First-principles data

1. rhombohedral La<sub>2</sub>Te<sub>2</sub>S [R-3m]: rVV10 formation enthalpy -1.64 eV/atom
2. triclinic MgZnCd<sub>3</sub>Te<sub>5</sub> [P1]: GGA-PBEsol formation enthalpy -0.47 eV/atom
3. Ba2WAlO6 [Fm-3m]: WC formation enthalpy -2.75 eV/atom
4. CoNi5 [Cmmm]: vdW-DF2 formation enthalpy 0.00 eV/atom
5. cubic Zn<sub>4</sub>SnGeO<sub>8</sub> [F-43m]: GGA-PBEsol formation enthalpy -1.54 eV/atom
6. rhombohedral K<sub>3</sub>SbSe<sub>3</sub> [R3m]: GGA-PBEsol formation enthalpy -0.88 eV/atom
7. VHf2WC4 [Pmmm]: MACE-MPA-0 (machine-learned potential) formation enthalpy -0.52 eV/atom
8. CdAl4P4Te [R3m]: GGA-PBEsol formation enthalpy -0.45 eV/atom
9. tetragonal NbRh<sub>2</sub>Cu [P4/mmm]: HSE06 formation enthalpy -0.52 eV/atom
10. hexagonal YAuGe [P6<sub>3</sub>mc]: BEEF-vdW formation enthalpy -0.78 eV/atom
11. Br2 F1 H1 Rb4 [P2/m, monoclinic]: r²SCAN formation enthalpy -1.78 eV/atom
12. RbPbSbBr4Cl2 [C2]: vdW-DF3-opt1 formation enthalpy -1.27 eV/atom
13. orthorhombic InAlPAs [Pmm2]: GGA-PBEsol formation enthalpy -0.34 eV/atom
14. orthorhombic W<sub>2</sub>Mo<sub>4</sub>RuCu [Pmmm]: HSE06 (remark: doubtful: it includes the strain energy of another functional's geometry) formation enthalpy 0.21 eV/atom
15. BaSnO3 [R-3]: MACE-MPA-0 (machine-learned potential) formation enthalpy -2.26 eV/atom
16. monoclinic ordered GeS<sub>0.5</sub>Se<sub>1.5</sub> [Cm]: PET-MAD-S 1.6+D3(BJ) (machine-learned potential) formation enthalpy -0.30 eV/atom